GaAl₂AsSb₂ in #8 was studied in PBEsol, where its volume equals 26.8 Å³ per atom.
Within PBEsol+D3(BJ), the neutral point defect V_{Ga} (site 3 of 5) in Ga₅Al₃P₅As₃ in #1 (simulation box of 32 atoms) (remark: doubtful: the moment doesn't fit the electron count, so bands are partly filled on this k-mesh) is found to have a net spin moment of the cell of 0.554 μB and a largest spin moment on one atom of 0.064 μB.
A (001)-oriented surface of CdHfF₆ in #225 (12.6 Å thin film) was studied in HISS+SOC, where its electron affinity equals 3.50 eV.
The neutral point defect V_{La} in LaRh₂GaGe in #107 (simulation box of 25 atoms) was studied in r²SCAN+SOC, where its density of states within about 0.4 eV of the Fermi level equals 0.444 states/eV per atom.
The (10-10) surface of Mg2FeGa3 in P63/mmc (9.0 Å film) was studied in HSE06 (remark: doubtful: it includes the strain energy of another functional's geometry), where its surface energy equals 0.67 J/m².
The neutral point defect V_{Ge} (site 1 of 2) in Si₄CGe₃ in #115 (simulation box of 64 atoms) was studied in HSE06, where its density of states within about 0.4 eV of the Fermi level equals 0.032 states/eV per atom.
The point defect Cl_{P} in TiPt₅P in #123 (1 in every 4 substituted) was studied in LDA (remark: doubtful: it includes the strain energy of another functional's geometry), where its substitution energy equals 3.60 eV.
YScPt₂ in #225 was studied in r²SCAN+SOC, where its density of states within about 0.2 eV of the Fermi level equals 0.537 states/eV per atom and its mean Fermi velocity equals 7.066 10⁵ m/s.